Q: What does r2SCAN give for CuIrNi$_4$NbTe$_2$ (I$\bar{4}$m2, no. 119)?
A: The net magnetic moment μ is 0.00 μB/atom.

Task: estimate the r2SCAN+rVV10 result for AgLiF$_4$ (Cmc2$_1$, no. 36).
Answer: net magnetic moment μ 0.00 μB/atom

Q: What does PBEsol give for Au$_3$CuY$_3$NaSi$_4$ (P6$_3$/mmc, no. 194)?
A: The net magnetic moment μ is 0.00 μB/atom.

Task: estimate the r2SCAN result for AlTi2N3 (P4/nmm).
Answer: net magnetic moment μ 0.00 μB/atom

Task: estimate the r2SCAN result for AlCo$_{14}$ (P4$_2$/mnm, no. 136).
Answer: net magnetic moment μ 1.68 μB/atom

Task: estimate the r2SCAN+rVV10 result for BeCN$_2$ (Cmc2$_1$, no. 36).
Answer: net magnetic moment μ 0.00 μB/atom

Q: What does r2SCAN give for V$_4$C$_3$N (R$\bar{3}$m, no. 166)?
A: The net magnetic moment μ is 0.00 μB/atom.

Task: estimate the r2SCAN result for Na13Nb4O17 (P-1) (remark: the magnetic order is undecided).
Answer: net magnetic moment μ 0.03 μB/atom

Q: What does r2SCAN give for NiFe8Te8 (Cmm2)?
A: The net magnetic moment μ is 0.00 μB/atom.

Q: What does r2SCAN give for Ti$_4$HfC$_4$N (R$\bar{3}$m, no. 166)?
A: The net magnetic moment μ is 0.00 μB/atom.

Task: estimate the r2SCAN+rVV10 result for VHg$_{10}$Tl$_3$K$_6$S$_{20}$ (C2, no. 5).
Answer: net magnetic moment μ 0.00 μB/atom

Task: estimate the r2SCAN+rVV10 result for chalcopyrite-type ZGP.
Answer: net magnetic moment μ 0.00 μB/atom

Q: What does r2SCAN give for Pd3Au7 (C2/m)?
A: The net magnetic moment μ is 0.00 μB/atom.

Q: What does r2SCAN give for Pt$_7$Tc$_2$ (C2/m, no. 12)?
A: The net magnetic moment μ is 0.00 μB/atom.

Task: estimate the r2SCAN+rVV10 result for ordered RhIn$_{0.8}$Al$_{0.2}$ (C2/m, no. 12).
Answer: net magnetic moment μ 0.00 μB/atom

Task: estimate the r2SCAN result for Bi$_5$Ba$_2$KO$_{12}$ (P1, no. 1).
Answer: net magnetic moment μ 0.00 μB/atom

Task: estimate the r2SCAN result for IrLa$_2$ (Fm$\bar{3}$m, no. 225).
Answer: net magnetic moment μ 0.00 μB/atom

Task: estimate the r2SCAN result for paraelectric LN (R$\bar{3}$c, no. 167).
Answer: net magnetic moment μ 0.00 μB/atom

Q: What does r2SCAN+rVV10 give for BiAu$_2$La$_5$ (I4/mcm, no. 140)?
A: The net magnetic moment μ is 0.15 μB/atom.

Task: estimate the r2SCAN result for InYTlKSe$_4$ (P2/m, no. 10).
Answer: net magnetic moment μ 0.00 μB/atom

Q: What does r2SCAN+rVV10 give for P$_{15}$S$_2$ (P1, no. 1)?
A: The net magnetic moment μ is 0.00 μB/atom.

Task: estimate the HSE06+D3 result for SnGa$_8$Mg$_7$Se$_{12}$S$_8$ (Pc, no. 7).
Answer: net magnetic moment μ 0.00 μB/atom

Q: What does r2SCAN give for HfCu$_3$LiS$_4$ (P$\bar{4}$3m, no. 215)?
A: The net magnetic moment μ is 0.00 μB/atom.

Task: estimate the r2SCAN result for Ga$_3$Pt$_5$ (Cmmm, no. 65).
Answer: net magnetic moment μ 0.00 μB/atom